Simulation summary

With r2SCAN, we obtain for Hf$_2$PtW in P4/mmm, tetragonal an elastic constant C13 of 132.2 GPa, an elastic constant C33 of 291.9 GPa, an elastic constant C44 of 73.21 GPa, a Poisson's ratio (Hill average) of 0.336, a longitudinal speed of sound in a polycrystal of 4.101 km/s and a transverse speed of sound in a polycrystal of 2.037 km/s.

With PBEsol, we obtain for AgZr$_2$ in Cmmm, orthorhombic an elastic Debye temperature of 226.9 K.

With PET-OMat-S (machine-learned potential), we obtain for CrO$_{12}$W$_3$ in Cm, monoclinic (at 20 GPa) a volume of 12.8 Å³/atom.

Experiment gives RhTi2 (phase not stated) at ambient pressure a band gap of 0 eV (a metal, no gap). Calculations on RhTi$_2$ in I4/mmm, tetragonal (at 2.5 GPa) with HSE06 yield a theoretical band gap of 0.00 eV.

With PBEsol, we obtain for Fe$_2$Ru$_2$V$_3$ in C2/m, monoclinic (spins parallel) a lattice constant a of 7.114 Å, a lattice constant b of 4.107 Å, a lattice constant c of 6.370 Å, a density of 8.970 g/cm³ and a mean distance to the nearest neighbour of 2.438 Å.

Calculations on Co$_8$Mn$_4$Ta$_3$V in Pm-3m, cubic (+1.5% biaxial strain in the (111) plane) with PBEsol+DMFT yield a largest lasting moment of a d shell in the paramagnet of 3.457 μB and a largest instantaneous moment of a d shell of 3.633 μB.

With PBEsol+DMFT, we obtain for Co$_2$FeNiPd in P1, triclinic a largest lasting moment of a d shell in the paramagnet of 2.240 μB and a largest instantaneous moment of a d shell of 2.603 μB.

Calculations on YScNb3C4 in Cm with r2SCAN yield a shortest distance from Sc to its first shell of neighbours of 2.245 Å and a longest distance from Sc to its first shell of neighbours of 2.454 Å.

With PBEsol, we obtain for AlNaSe$_4$Zn$_2$ in Aem2, orthorhombic a formation energy of -0.76 eV/atom.

Calculations on Ba$_5$S$_2$Se$_2$Te in Immm, orthorhombic with PBEsol yield a theoretical band gap of 1.66 eV.

With HSE06, we obtain for Ag2InBi3 in Amm2 (remark: doubtful: it includes the strain energy of another functional's geometry) a formation energy of 0.11 eV/atom.

With r2SCAN, we obtain for AgBaGaMg in R3m, rhombohedral (+3.6% uniaxial strain along [0001]) a mean transverse strain of -0.469 %.

Calculations on Hg$_9$Mg$_2$S$_6$Te$_6$Zn in Cm, monoclinic with LDA (remark: doubtful: it includes the strain energy of another functional's geometry) yield a formation energy of -0.31 eV/atom.

With r²SCAN+D3(BJ), we obtain for C$_4$H$_{16}$Cl$_4$FeN$_2$ in P2$_1$/c, monoclinic (at 0.5 GPa) a lowest optical phonon at the zone centre (negative if imaginary) of 33.63 cm⁻¹.

With PBEsol, we obtain for Al$_8$As$_7$Sb in R3, rhombohedral a density of 4.143 g/cm³, a mean distance to the nearest neighbour of 2.452 Å, a lattice constant a of 9.915 Å, a lattice constant c of 12.17 Å and a mean distance from the Al site to its 4 nearest neighbours of 2.512 Å.

Calculations on Al$_3$Ga$_5$P$_8$ in Amm2, orthorhombic (-3% uniaxial strain along [001], other dimensions held) with PBEsol yield an energy relative to the unstrained cell of 7.919 meV/atom and a uniaxial stress, positive in tension of -4.069 GPa.

Calculations on FeNbTa in Fmmm, orthorhombic with PBEsol yield an elastic Debye temperature of 301.4 K.

Calculations on AgGa4AlSe8 in P-42m (on the lattice of AgIn4AlSe8) with PBEsol (remark: doubtful: the gap is so narrow that the bands may be inverted) yield an electron effective mass of 0.11 m_e.

Calculations on Au$_2$CuSn in Fm-3m, cubic with PET-MAD-S 1.6 (machine-learned potential) yield a formation energy of 0.10 eV/atom.

With PBEsol+SOC, we obtain for Ba2CoPO6 in Fm-3m (spins ferromagnetic) a magnetic moment of 0.40 μB/atom.

With r2SCAN, we obtain for In4Ga2P3As3 in P3m1 an electron effective mass of 0.05 m_e.

With r2SCAN, we obtain for AgBaSe$_3$Y in Cmcm, orthorhombic (+2% biaxial strain in the (001) plane) a theoretical band gap of 1.73 eV.

Calculations on MoS$_4$Sn in Pmma, orthorhombic (-0.8% biaxial strain in the (010) plane) with rev-vdW-DF2 yield a longest distance from S to its first shell of neighbours of 2.676 Å and a strain normal to the (010) plane of 0.362 %.

With HSE06, we obtain for Al$_4$Ga$_2$PSb$_5$ in P3m1, trigonal a theoretical band gap of 0.63 eV.